DFT results

We ran r2SCAN on the cubic RaHfO3 (210) surface (space group Pm-3m, No. 221) and found that its surface energy per unit area is 1.5 J/m2. We ran r2SCAN on the (11-24) surface of AcPdSi (space group P63/mmc) and found that its surface energy per unit area is 1.1 J/m2. We ran r2SCAN+rVV10 on the hexagonal Hf2TaMn3 (10-11) surface (space group P63/mmc, No. 194) and found that its surface energy per unit area is 2.6 J/m2. When the orthorhombic LiHgAsO4 (110) surface (space group Cmcm, No. 63) is calculated with r2SCAN, the surface energy per unit area is 0.3 J/m2. When the rhombohedral In3VO6 (11-20) surface (space group R-3, No. 148) is calculated with r2SCAN+U, the surface energy per unit area is 1.1 J/m2. We ran r2SCAN+rVV10 on the tetragonal Ag2HgSiSe4 (102) surface (space group I-42m, No. 121) and found that its surface energy per unit area is 0.4 J/m2. When the tetragonal KNa2CuO2 (110) surface (space group I4mm, No. 107) is calculated with r2SCAN+rVV10, the surface energy per unit area is 0.6 J/m2. We ran r2SCAN on the rhombohedral Ce3Rh4 (14-50) surface (space group R-3, No. 148) and found that its surface energy per unit area is 1.1 J/m2. When the monoclinic RhSe2Cl7 (100) surface (space group P21/c, No. 14) is calculated with r2SCAN+rVV10, the surface energy per unit area is 0.1 J/m2. We ran r2SCAN+U on the triclinic Fe7(BP4O16)(PO4)4 (100) surface (space group P1, No. 1) and found that its surface energy per unit area is 0.6 J/m2. When the tetragonal CaPbTe2 (210) surface (space group P4/mmm, No. 123) is calculated with r2SCAN+rVV10, the surface energy per unit area is 0.5 J/m2. We ran r2SCAN on the tetragonal LaGdO2 (101) surface (space group I41/amd, No. 141) and found that its surface energy per unit area is 0.9 J/m2.